Calculated properties

Calculations on $\mathrm{Ti_{In}}$ in bixbyite In$_2$O$_3$ (In site with C2 symmetry, charge state +1, free-carrier scattering neglected, defect concentration 1 × 10²⁰ cm⁻³) with HSE06 (partly with r²SCAN force constants) + T-matrix and Boltzmann transport (remark: the same calculation in r2SCAN missed its lab check on dopants that give free carriers; the defect's scattering is probably a little low) yield a lattice thermal conductivity at 300 K (with only the defect's force-constant change) of 12.2 W/(m K).
Calculations on $\mathrm{Sb_{Al}}$ in alpha-Al$_2$O$_3$ (space group R$\bar{3}$c) (charge state -2, off-center Sb, free-carrier scattering neglected, defect concentration 1×10²⁰ cm⁻³) with r²SCAN + T-matrix and Boltzmann transport (remark: this method missed its lab check on dopants that give free carriers; the defect's scattering is probably a little low; may not be converged in the phonon mesh; the change in the bonds probably reaches beyond the atoms calculated) yield a lattice thermal conductivity at 300 K (perpendicular to c) of 23.5 W/(m K) and a lattice thermal conductivity at 300 K (along c) of 24.0 W/(m K).
With PBEsol (partly with r²SCAN force constants) + T-matrix and Boltzmann transport, we obtain for $\mathrm{Ca_{Si}}$ in 3C-CSi (space group F$\bar{4}$3m) (q = -1, 1 unpaired spin, defect density 1e20 cm⁻³, without phonon-carrier scattering) (remark: the same calculation in r2SCAN missed its lab check on dopants that give free carriers; the defect's scattering is probably a little low; leaves out scattering by the defect's spin or reorientation; may not be converged in the phonon mesh; from a small supercell, whose images affect the defect strongly; sensitive to a small gap between the defect's levels) a lattice thermal conductivity at 300 K (free paths limited by boundaries to 20 nm) of 29.2 W/(m K), a lattice thermal conductivity at 300 K (free paths limited by boundaries to 100 nm) of 62.5 W/(m K) and a lattice thermal conductivity at 300 K (free paths limited by boundaries to 1000 nm) of 96.1 W/(m K).
With r²SCAN + T-matrix and Boltzmann transport, we obtain for $\mathrm{C_{i}}$ in cubic BN (q = +1, 1 unpaired spin, defect density 1e20 cm⁻³, without phonon-carrier scattering) (remark: this method missed its lab check on dopants that give free carriers; the defect's scattering is probably a little low; leaves out scattering by the defect's spin or reorientation) a lattice thermal conductivity at 300 K (free paths limited by boundaries to 20 nm) of 53.7 W/(m K), a lattice thermal conductivity at 300 K (free paths limited by boundaries to 100 nm) of 125 W/(m K) and a lattice thermal conductivity at 300 K (free paths limited by boundaries to 1000 nm) of 228 W/(m K).
Calculations on Zn on Ga's site in zinc-blende GaP (space group F-43m) (charge -1, no free-carrier scattering, 1e20 defects/cm³) with PBEsol (partly with r²SCAN force constants) + T-matrix and Boltzmann transport (remark: the same calculation in r2SCAN missed its lab check on dopants that give free carriers; the defect's scattering is probably a little low) yield a lattice thermal conductivity at 300 K (free paths limited by boundaries to 20 nm) of 7.78 W/(m K), a lattice thermal conductivity at 300 K (free paths limited by boundaries to 100 nm) of 20.3 W/(m K) and a lattice thermal conductivity at 300 K (free paths limited by boundaries to 1000 nm) of 50.1 W/(m K).
Calculations on Zn on C's site in C (space group Fd-3m) (charge -2, no free-carrier scattering) with HSE06 (partly with r²SCAN force constants) + T-matrix and Boltzmann transport (remark: the same calculation in r2SCAN missed its lab check on dopants that give free carriers; from a small supercell, whose images affect the defect strongly) yield a lattice thermal conductivity at 300 K (1e17 defects/cm³) of 2590 W/(m K), a lattice thermal conductivity at 300 K (1e18 defects/cm³) of 2400 W/(m K), a lattice thermal conductivity at 300 K (1e19 defects/cm³) of 1660 W/(m K) and a lattice thermal conductivity at 300 K (1e20 defects/cm³) of 621 W/(m K).
Calculations on $\mathrm{Co_{Ga}}$ in GaInO$_4$Zn (space group R3m) (ordered structure, neutral charge state, 2 unpaired electrons, defect concentration 1×10²⁰ cm⁻³) with PBEsol (partly with r²SCAN force constants) + T-matrix and Boltzmann transport (remark: the same calculation in r2SCAN missed its lab check; leaves out scattering by the defect's spin or reorientation; the real, disordered material conducts heat much less well) yield a lattice thermal conductivity at 300 K (perpendicular to c) of 25.0 W/(m K) and a lattice thermal conductivity at 300 K (along c) of 18.4 W/(m K).
With PBEsol (partly with r²SCAN force constants) + T-matrix and Boltzmann transport, we obtain for $\mathrm{As_{O}}$ in B4 OZn (direction-averaged, q = -1, n$_{def}$ = 1e20 cm⁻³, carrier-phonon scattering not included) (remark: the same calculation in r2SCAN missed its lab check on dopants that give free carriers; the defect's scattering is probably a little low) a lattice thermal conductivity at 300 K (free paths limited by boundaries to 20 nm) of 8.12 W/(m K), a lattice thermal conductivity at 300 K (free paths limited by boundaries to 100 nm) of 13.6 W/(m K) and a lattice thermal conductivity at 300 K (free paths limited by boundaries to 1000 nm) of 19.5 W/(m K).
Calculations on $\mathrm{Li_{Al}}$ in wurtzite AlN (defect conc. 1E20/cm³, zero charge, 2 unpaired e⁻, directional avg.) with PBEsol (partly with r²SCAN force constants) + T-matrix and Boltzmann transport (remark: the same calculation in r2SCAN missed its lab check; leaves out scattering by the defect's spin or reorientation; the change in the bonds probably reaches beyond the atoms calculated; rough, as its electronic state depends on the k-points; sensitive to a small gap between the defect's levels) yield a lattice thermal conductivity at 300 K (with only the defect's mass change) of 259 W/(m K) and a lattice thermal conductivity at 300 K (with only the defect's force-constant change) of 116 W/(m K).
Calculations on $\mathrm{Pt_{Ga}}$ in monoclinic Ga$_2$O$_3$ (octahedral Ga site, +1 charge state, free-carrier scattering neglected, defect concentration 1×10²⁰ cm⁻³, directionally averaged) with HSE06 (partly with r²SCAN force constants) + T-matrix and Boltzmann transport (remark: the same calculation in r2SCAN missed its lab check on dopants that give free carriers; the defect's scattering is probably a little low) yield a lattice thermal conductivity at 300 K (free paths limited by boundaries to 20 nm) of 5.29 W/(m K), a lattice thermal conductivity at 300 K (free paths limited by boundaries to 100 nm) of 8.28 W/(m K) and a lattice thermal conductivity at 300 K (free paths limited by boundaries to 1000 nm) of 12.2 W/(m K).
Calculations on $\mathrm{Zn_{i}}$ in zinc-blende AsGa (space group F$\bar{4}$3m) (q = +2, without phonon-carrier scattering) with r²SCAN + T-matrix and Boltzmann transport (remark: this method missed its lab check on dopants that give free carriers; the defect's scattering is probably a little low) yield a lattice thermal conductivity at 300 K (1e17 defects/cm³) of 42.5 W/(m K), a lattice thermal conductivity at 300 K (1e18 defects/cm³) of 42.0 W/(m K), a lattice thermal conductivity at 300 K (1e19 defects/cm³) of 38.0 W/(m K), a lattice thermal conductivity at 300 K (1e20 defects/cm³) of 24.3 W/(m K) and a lattice thermal conductivity at 300 K (1e21 defects/cm³) of 10.4 W/(m K).
With PBEsol (partly with r²SCAN force constants) + T-matrix and Boltzmann transport, we obtain for $\mathrm{Hf_{Ga}}$ in α-GaN (charge state +1, free-carrier scattering neglected, directionally averaged) (remark: the same calculation in r2SCAN missed its lab check on dopants that give free carriers; the defect's scattering is probably a little low; from a small supercell, whose images affect the defect strongly) a lattice thermal conductivity at 300 K (1e17 defects/cm³) of 224 W/(m K), a lattice thermal conductivity at 300 K (1e18 defects/cm³) of 219 W/(m K), a lattice thermal conductivity at 300 K (1e19 defects/cm³) of 186 W/(m K), a lattice thermal conductivity at 300 K (1e20 defects/cm³) of 101 W/(m K) and a lattice thermal conductivity at 300 K (1e21 defects/cm³) of 32.7 W/(m K).
With HSE06 (partly with r²SCAN force constants) + T-matrix and Boltzmann transport, we obtain for Au on Si's site in β-Si3N4 (space group P63/m) (charge -3, Au relaxed off the site, no free-carrier scattering, averaged over directions) (remark: the same calculation in r2SCAN missed its lab check on dopants that give free carriers; the defect's scattering is probably a little low; rough, as it's largely extrapolated to long waves; this method makes the pure crystal's conductivity far too high) a lattice thermal conductivity at 300 K (1e21 defects/cm³) of 11.5 W/(m K).
Calculations on a vacancy on In's site in zinc-blende InP (space group F-43m) (charge -3, no free-carrier scattering, 1e20 defects/cm³) with r²SCAN + T-matrix and Boltzmann transport (remark: this method missed its lab check on dopants that give free carriers; the defect's scattering is probably a little low; the change in the bonds probably reaches beyond the atoms calculated; a lower structure may have been missed; this charge state may not be the stable one) yield a lattice thermal conductivity at 300 K (free paths limited by boundaries to 20 nm) of 2.94 W/(m K), a lattice thermal conductivity at 300 K (free paths limited by boundaries to 100 nm) of 5.18 W/(m K) and a lattice thermal conductivity at 300 K (free paths limited by boundaries to 1000 nm) of 8.64 W/(m K).